Sc3ZnAl3Ge2 (scandium zinc aluminum germanide) in No. 189, (10-10)-oriented surface, 17.6 Å thick film by r2SCAN => mean NN distance 2.634 Å, distance between the top and bottom atomic planes of the slab 16.25 Å, shortest interatomic distance d_min 2.534 Å
Sr-Zn compound SrZn in No. 62, (001)-oriented surface, 15.5 Å thick film by r2SCAN => mean NN distance 2.897 Å, distance between the top and bottom atomic planes of the slab 14.03 Å, shortest interatomic distance d_min 2.527 Å
delta′-Ti2N in I41/amd, (101) surface, 7.4 Å film by r2SCAN => mean NN distance 1.993 Å, distance between the top and bottom atomic planes of the slab 6.156 Å, shortest interatomic distance d_min 1.898 Å
Ba3Ag5 in Cmcm, (010) surface, 11.6 Å film by PBEsol => mean NN distance 2.992 Å, distance between the top and bottom atomic planes of the slab 9.399 Å, shortest interatomic distance d_min 2.734 Å
W2RuSe4 (tungsten ruthenium selenide) in No. 2, (010)-oriented surface, 13.2 Å thick film by HSE06 => mean NN distance 2.498 Å, distance between the top and bottom atomic planes of the slab 11.67 Å, shortest interatomic distance d_min 2.467 Å
MgCdZnTe3 in Imm2, (010) surface, 4.5 Å film by HSE06 => mean NN distance 2.667 Å, distance between the top and bottom atomic planes of the slab 2.974 Å, shortest interatomic distance d_min 2.574 Å
LaLuO3 in P3m1, (11-20) surface, 5.6 Å film by r2SCAN => mean NN distance 2.180 Å, distance between the top and bottom atomic planes of the slab 4.568 Å, shortest interatomic distance d_min 2.006 Å
Ni-Cu-Al compound Ni2CuAl4 in No. 38, (010)-oriented surface, 5.5 Å thick film by r2SCAN (remark: doubtful: the cells may differ in a second way, such as a distortion that only some of them made, so their differences needn't come from the stated change) => mean NN distance 2.401 Å, distance between the top and bottom atomic planes of the slab 5.589 Å
Ag-Au-Sn compound AgAu3Sn in No. 15, (001)-oriented surface, 9.7 Å thick film by PBEsol => mean NN distance 2.858 Å, distance between the top and bottom atomic planes of the slab 7.409 Å, shortest interatomic distance d_min 2.836 Å
Sr-Ca-Au compound Sr2CaAu2 in No. 127, (100)-oriented surface, 12.1 Å thick film by PBEsol => mean NN distance 3.019 Å, distance between the top and bottom atomic planes of the slab 10.92 Å, shortest interatomic distance d_min 2.828 Å
hexagonal BaBr2, (10-10)-oriented surface, 14.6 Å thick film by r2SCAN => mean NN distance 3.243 Å, distance between the top and bottom atomic planes of the slab 13.50 Å, shortest interatomic distance d_min 3.128 Å
Ta-W-Mo compound TaW2Mo2 in No. 166, (0001)-oriented surface, 9.1 Å thick film by r2SCAN => mean NN distance 2.597 Å, distance between the top and bottom atomic planes of the slab 7.726 Å, shortest interatomic distance d_min 2.506 Å